First-principles data

r²SCAN gives K3Lu(PO4)2 (P21/m) a r.m.s. amplitude of vibration of potassium parallel to the a axis at 298 K of 0.139 Å, an rms vibrational amplitude of K in the b direction at 298 K of 0.129 Å, a square root of the c-axis mean-square displacement (MSD) of K at 298 K of 0.106 Å, a r.m.s. amplitude of vibration of lutetium parallel to the a axis at 298 K of 0.085 Å, an rms vibrational amplitude of Lu in the b direction at 298 K of 0.069 Å and a square root of the c-axis mean-square displacement (MSD) of Lu at 298 K of 0.072 Å.
r²SCAN gives Y6MnSi2S14 (P3) a square root of the c-axis mean-square displacement (MSD) of S at 298 K of 0.088 Å and an rms thermal displacement of S atoms normal to the c axis at 298 K of 0.086 Å.
r2SCAN+U predicts that BaNi2V2O8 (R-3) has a square root of the c-axis mean-square displacement (MSD) of Ba at 298 K of 0.104 Å, an rms thermal displacement of Ba atoms normal to the c axis at 298 K of 0.100 Å, a square root of the c-axis mean-square displacement (MSD) of Ni at 298 K of 0.085 Å, an rms thermal displacement of Ni atoms normal to the c axis at 298 K of 0.068 Å, a square root of the c-axis mean-square displacement (MSD) of V at 298 K of 0.074 Å and an rms thermal displacement of V atoms normal to the c axis at 298 K of 0.067 Å.
r²SCAN predicts that GdZnSn2 (P4/nmm) has a square root of the c-axis mean-square displacement (MSD) of Gd at 298 K of 0.096 Å, an rms thermal displacement of Gd atoms normal to the c axis at 298 K of 0.090 Å, a square root of the c-axis mean-square displacement (MSD) of Zn at 298 K of 0.143 Å, an rms thermal displacement of Zn atoms normal to the c axis at 298 K of 0.188 Å, a square root of the c-axis mean-square displacement (MSD) of Sn at 298 K of 0.212 Å and an rms thermal displacement of Sn atoms normal to the c axis at 298 K of 0.092 Å.
r2SCAN+U predicts that Ho2NiB4O10 (P21/c) has a r.m.s. amplitude of vibration of boron parallel to the a axis at 298 K of 0.057 Å, an rms vibrational amplitude of B in the b direction at 298 K of 0.060 Å, a square root of the c-axis mean-square displacement (MSD) of B at 298 K of 0.058 Å, a r.m.s. amplitude of vibration of oxygen parallel to the a axis at 298 K of 0.060 Å, an rms vibrational amplitude of O in the b direction at 298 K of 0.065 Å and a square root of the c-axis mean-square displacement (MSD) of O at 298 K of 0.061 Å.
r2SCAN+U predicts that MgMnGe2O6 (C2/c) has a r.m.s. amplitude of vibration of magnesium parallel to the a axis at 298 K of 0.078 Å, an rms vibrational amplitude of Mg in the b direction at 298 K of 0.075 Å, a square root of the c-axis mean-square displacement (MSD) of Mg at 298 K of 0.071 Å, a r.m.s. amplitude of vibration of manganese parallel to the a axis at 298 K of 0.088 Å, an rms vibrational amplitude of Mn in the b direction at 298 K of 0.081 Å and a square root of the c-axis mean-square displacement (MSD) of Mn at 298 K of 0.074 Å.
r²SCAN predicts that Cu2(PO4)(OH) (P21/c) has a r.m.s. amplitude of vibration of copper parallel to the a axis at 298 K of 0.099 Å, an rms vibrational amplitude of Cu in the b direction at 298 K of 0.116 Å, a square root of the c-axis mean-square displacement (MSD) of Cu at 298 K of 0.093 Å, a r.m.s. amplitude of vibration of hydrogen parallel to the a axis at 298 K of 0.192 Å, an rms vibrational amplitude of H in the b direction at 298 K of 0.128 Å and a square root of the c-axis mean-square displacement (MSD) of H at 298 K of 0.186 Å.
r²SCAN gives CoGa2S4 (I-42m) a square root of the c-axis mean-square displacement (MSD) of Co at 298 K of 0.089 Å, an rms thermal displacement of Co atoms normal to the c axis at 298 K of 0.099 Å, a square root of the c-axis mean-square displacement (MSD) of Ga at 298 K of 0.096 Å, an rms thermal displacement of Ga atoms normal to the c axis at 298 K of 0.089 Å, a square root of the c-axis mean-square displacement (MSD) of S at 298 K of 0.092 Å and an rms thermal displacement of S atoms normal to the c axis at 298 K of 0.094 Å.
r²SCAN predicts that Rb3AuSi4 (Pmmn) has a r.m.s. amplitude of vibration of rubidium parallel to the a axis at 298 K of 0.178 Å, an rms vibrational amplitude of Rb in the b direction at 298 K of 0.218 Å, a square root of the c-axis mean-square displacement (MSD) of Rb at 298 K of 0.175 Å, a r.m.s. amplitude of vibration of gold parallel to the a axis at 298 K of 0.144 Å, an rms vibrational amplitude of Au in the b direction at 298 K of 0.139 Å and a square root of the c-axis mean-square displacement (MSD) of Au at 298 K of 0.098 Å.
r²SCAN predicts that AgScZrS4 (Imma) has a r.m.s. amplitude of vibration of silver parallel to the a axis at 298 K of 0.118 Å, an rms vibrational amplitude of Ag in the b direction at 298 K of 0.129 Å, a square root of the c-axis mean-square displacement (MSD) of Ag at 298 K of 0.122 Å, a r.m.s. amplitude of vibration of scandium parallel to the a axis at 298 K of 0.105 Å, an rms vibrational amplitude of Sc in the b direction at 298 K of 0.098 Å and a square root of the c-axis mean-square displacement (MSD) of Sc at 298 K of 0.100 Å.
r²SCAN predicts that Cu2ScAlO4 (P-3m1) has a square root of the c-axis mean-square displacement (MSD) of O at 298 K of 0.065 Å and an rms thermal displacement of O atoms normal to the c axis at 298 K of 0.076 Å.
r2SCAN+rVV10 gives Cs2Te5 (Cmcm) a r.m.s. amplitude of vibration of cesium parallel to the a axis at 298 K of 0.169 Å, an rms vibrational amplitude of Cs in the b direction at 298 K of 0.184 Å, a square root of the c-axis mean-square displacement (MSD) of Cs at 298 K of 0.157 Å, a r.m.s. amplitude of vibration of tellurium parallel to the a axis at 298 K of 0.157 Å, an rms vibrational amplitude of Te in the b direction at 298 K of 0.169 Å and a square root of the c-axis mean-square displacement (MSD) of Te at 298 K of 0.143 Å.
r2SCAN+U predicts that Na6MnO4 (P63mc) has a square root of the c-axis mean-square displacement (MSD) of Na at 298 K of 0.123 Å, an rms thermal displacement of Na atoms normal to the c axis at 298 K of 0.126 Å, a square root of the c-axis mean-square displacement (MSD) of Mn at 298 K of 0.089 Å, an rms thermal displacement of Mn atoms normal to the c axis at 298 K of 0.091 Å, a square root of the c-axis mean-square displacement (MSD) of O at 298 K of 0.103 Å and an rms thermal displacement of O atoms normal to the c axis at 298 K of 0.114 Å.
r²SCAN predicts that Ti3InN (Cmcm) has a r.m.s. amplitude of vibration of nitrogen parallel to the a axis at 298 K of 0.063 Å, an rms vibrational amplitude of N in the b direction at 298 K of 0.073 Å and a square root of the c-axis mean-square displacement (MSD) of N at 298 K of 0.068 Å.
r2SCAN+rVV10 predicts that Cs2Pd3Se4 (Fmmm) has a r.m.s. amplitude of vibration of cesium parallel to the a axis at 298 K of 0.150 Å, an rms vibrational amplitude of Cs in the b direction at 298 K of 0.145 Å, a square root of the c-axis mean-square displacement (MSD) of Cs at 298 K of 0.173 Å, a r.m.s. amplitude of vibration of palladium parallel to the a axis at 298 K of 0.119 Å, an rms vibrational amplitude of Pd in the b direction at 298 K of 0.108 Å and a square root of the c-axis mean-square displacement (MSD) of Pd at 298 K of 0.158 Å.
r2SCAN+rVV10 gives Y2Se2S (Immm) a r.m.s. amplitude of vibration of sulfur parallel to the a axis at 298 K of 0.081 Å, an rms vibrational amplitude of S in the b direction at 298 K of 0.146 Å and a square root of the c-axis mean-square displacement (MSD) of S at 298 K of 0.090 Å.